Computed values

formula; system; method; remark; Bader charge of the attacked Ta [e]; Bader charge of the leaving N [e]
Ta3N5 glass; reaction Ta-N + NH3 → Ta-NH2 + H-N of one molecule with one Ta-N bond, at one 1.97 Å bond picked for a low transition state, with the attacked Ta bonded to 5 N, and the leaving N to 3 Ta at angles of 100° and 135° to the bond, before the molecule comes; r2SCAN+rVV10; a learned potential made the glass; 2.56; -1.49